DFT results

Q: What does DFT-LDA give for the InN3Sc2(11-20) surface (P3m1, no. 156) (slab thickness = 3.4 Å)?
A: The average nearest-neighbour interatomic distance is 1.981 Å, the vertical distance between the film's topmost and bottommost nuclei is 1.847 Å and the closest atom–atom distance is 1.968 Å.

Task: estimate the DFT (PBE) result for AsIn5P3Sb (R3m, no. 160).
Answer: lowest zone-center optical phonon frequency (negative if imaginary) 26.23 cm-1

Task: estimate the DFT (PBEsol) result for ZrTiN2 (Pm).
Answer: DOS near EF (about ±0.4 eV) 0.400 states/eV per atom

Q: What does r2SCAN+D3(BJ)-ATM give for Al5Au4Ga3 (P-43m, no. 215)?
A: The DOS near EF (about ±0.4 eV) is 0.274 states/eV per atom.

Q: What does PET-OMat-S (machine-learned potential) give for a Zn-on-Al substitution (Zn_Al) (site 1 of 2) in Al2NbRu4Ti (P4/mmm, no. 123) (substituted fraction x = 1/8)?
A: The substitution energy is 1.74 eV.

Q: What does PBE0@PBE give for the LaO3Y(010) surface (P21/m, no. 11) (slab thickness = 7.6 Å)?
A: The IP is 5.88 eV.

Task: estimate the DFT (PBE) result for the (11-20) surface of TaNbC2 (R-3m) (9.5 Å film).
Answer: DOS near EF (about ±0.2 eV) 0.387 states/eV per atom

Q: What does PBEsol+D3(BJ) give for GaInSe2 (P-3m1, no. 164) (remark: doubtful: it includes the strain energy of another functional's geometry)?
A: The formation energy from the elements is -0.43 eV atom⁻¹.

Q: What does DFT-LDA give for a neutral vacancy on the N sublattice (V_N) (next to 3 Ge) in Ge3N8Si3 (P-6, no. 174) (28-atom supercell, referenced to the pure elements)?
A: The defect formation enthalpy ΔHf is 3.54 eV.

Q: What does DFT (PBEsol) give for a Hg-on-Al substitution (Hg_Al) in AlAs3In2 (Cm, no. 8) (substituted fraction x = 1/5) (remark: doubtful)?
A: The substitution energy is 1.58 eV.

Task: estimate the DFT (PBEsol) result for BiF12K2Sb (Cmmm, no. 65).
Answer: CBM effective mass 2.01 m₀

Task: estimate the MS2 result for AlGa6InN8 (Cm, no. 8) (remark: doubtful: it includes the strain energy of another functional's geometry).
Answer: ΔE_mix vs. Cm InGa3N4 and Cm AlGa3N4 3.143 meV/atom

Q: What does DFT (PBEsol) give for HgMg5SSe2Te3 (Cm, no. 8)?
A: The crystal density is 4.248 g/cm3, the average nearest-neighbour interatomic distance is 2.596 Å, the a-axis length is 16.09 Å, the b-axis lattice constant is 4.370 Å, the cell length c is 10.31 Å and the angle between the a and c axes of the conventional cell is 105.2 deg.

Task: estimate the r2SCAN meta-GGA result for Al4As3P (Pm, no. 6).
Answer: mh* (harmonic average over directions) 0.350 m₀, VRH shear modulus G 45.39 GPa, VRH Young's modulus 114.4 GPa, highest phonon frequency at q = 0 for the cell used in the calculation 411.3 cm-1, Hill-averaged Poisson ratio 0.260 and empirically estimated Vickers hardness 6.854 GPa

Q: What does WC give for a neutral vacancy on the O sublattice (V_O) (next to 1 Si and 2 Sn) in O8SiSn3 (Immm, no. 71) (36-atom supercell, referenced to the pure elements) (remark: doubtful: it includes the strain energy of another functional's geometry)?
A: The defect formation enthalpy ΔHf is 3.20 eV.

Q: What does DFT (PBEsol) give for the AlAs5B4(11-20) surface (R3m, no. 160) (slab thickness = 7.0 Å)?
A: The IP is 5.14 eV.

Q: What does PBE0@PBE give for the (11-20) surface of CdZnS2 (P3m1) (7.9 Å film)?
A: The calculated band-gap energy is 3.95 eV.

Task: estimate the DFT-LDA result for an atomically thin sheet of GeTe (Ibam, no. 72) (layer count 1) (remark: doubtful: it includes the strain energy of another functional's geometry).
Answer: formation energy from the elements 0.14 eV atom⁻¹

Q: What does PBE+D3(BJ) give for an atomically thin sheet of MoSSe3W (Pmn21, no. 31) (3-layer)?
A: The energy of cleavage is 0.60 J/m².

Q: What does HSE06@PBE give for an atomically thin sheet of I2O6S (C2/c, no. 15) (layer count 1)?
A: The IP is 8.27 eV.

Task: estimate the DFT (PBEsol) result for the Mg2PtSi(10-10) surface (P63/mmc, no. 194) (slab thickness = 7.4 Å).
Answer: calculated band-gap energy 0.00 eV

Task: estimate the SevenNet-l3i5 (machine-learned potential) result for a neutral O vacancy (next to 4 Zn) in MgCdZn2O4 (P3m1) (32-atom cell, from the pure elements).
Answer: defect formation enthalpy ΔHf 4.06 eV

Q: What does DFT (PBE) give for an O-on-F substitution (O_F) in ClFPb (P63/mmc, no. 194) (doped with 25% oxygen) (remark: doubtful)?
A: The total spin moment per cell is 0.406 Bohr magnetons and the highest spin moment of any atom is 0.182 Bohr magnetons.

Task: estimate the rSCAN result for BaGe5 (Imma, no. 74).
Answer: calculated band-gap energy 0.00 eV